{"compound": "hexagonal In3La3NiPt2", "space_group": "P-62m", "system": "(10-10) slab, 13.1 Å film", "method": "DFT (PBEsol)", "surface energy [J/m²]": 1.24}
{"compound": "PbClBr", "space_group": "Pnma", "system": "(110) surface, 7.8 Å film", "method": "PET-OMAD-S (machine-learned potential)", "surface energy [J/m²]": 0.17}